Q: What does LDA give for a neutral As vacancy (V$_{As}$) (site 2 of 5) in ordered InP$_{0.375}$As$_{0.625}$ (P3m1) (48-atom cell, from the pure elements) (remark: doubtful: it includes the strain energy of another functional's geometry)?
A: The formation energy is 2.52 eV.

Task: estimate the LDA result for Sn replacing Ga (Sn$_{Ga}$) in Ti$_4$GaGeN$_2$ (P$\bar{6}$m2) (1 in 4) (remark: doubtful: it includes the strain energy of another functional's geometry).
Answer: ΔE$_{sub}$ 0.35 eV

Task: estimate the PET-MAD-S 1.6 (machine-learned potential) result for Ga$_2$AlB$_5$N$_8$ (R3m).
Answer: C44 140.9 GPa, Poisson's ratio (Hill) 0.244 and empirically estimated Vickers hardness 26.28 GPa

Q: What does r²SCAN+rVV10 give for Pt replacing Zn (Pt$_{Zn}$) in kesterite Cu$_2$ZnGeTe$_4$ (1 in 4)?
A: The ΔE$_{sub}$ is 1.09 eV.

Task: estimate the HISS result for a 2D form of ZrTiSnS$_6$ (R3) (1 layer).
Answer: calculated lowest direct bandgap 2.267 eV

Task: estimate the rVV10 result for As substituting for S (4-fold site) in BiSbOS2 (Cmme) (1 in 12) (remark: doubtful).
Answer: cell spin magnetic moment 0.226 μ_B and maximum local spin moment 0.058 μ_B

Q: What does HSE06+D3 give for P replacing Se (P$_{Se}$) (site 2 of 2) in SeO$_2$ (Pmc2$_1$) (1 in 8)?
A: The calculated maximum gap around the Fermi energy is 3.211 eV, the calculated E$_{gap}$ (HOMO-LUMO) is 3.211 eV, the cell spin magnetic moment is 1 μ_B and the maximum local spin moment is 0.287 μ_B.

Task: estimate the HSE06 result for La3Y6In9Bi2Te16 (P1) (far pair).
Answer: calculated E$_{gap}$ (HOMO-LUMO) 0.000 eV

Task: estimate the PET-OMat-S (machine-learned potential) result for a neutral native Cd interstitial (Cd$_{i}$) in MgCd$_2$Se$_3$ (Cm) (24-atom cell, from the pure elements).
Answer: formation energy 2.22 eV

Task: estimate the PET-MAD-S 1.6 (machine-learned potential) result for NbMo$_6$ (C2/m).
Answer: average volume per atom 16.0 Å³ per atom

Task: estimate the LAK result for Rh replacing Ti (Rh$_{Ti}$) in rock-salt TiN (Fm$\bar{3}$m) (1 in 16) (remark: doubtful: it includes the strain energy of another functional's geometry).
Answer: ΔE$_{sub}$ 5.49 eV

Task: estimate the PBEsol result for Zr replacing Hf (Zr$_{Hf}$) (site 2 of 2) in BaHf$_3$N$_4$ (P6$_3$/mmc) (1 in 18).
Answer: electronic density of states near the Fermi level (within about 0.4 eV) 0.255 states/eV per atom